lone Ag adatom on 1.5% biaxially compressed Ru(0001) / transition-state theory on r2SCAN+rVV10 (remark: not checked against measurements; the program warned about an electronic state; only a scale, as the barrier is under 3 kT) / rate per path of hopping in the easiest direction (25 °C) 8.8e+10 s⁻¹ / rate per path of hopping in the easiest direction (100 °C) 1.5e+11 s⁻¹ / rate per path of hopping in the easiest direction (250 °C) 2.6e+11 s⁻¹ / rate per path of hopping in the easiest direction (400 °C) 3.6e+11 s⁻¹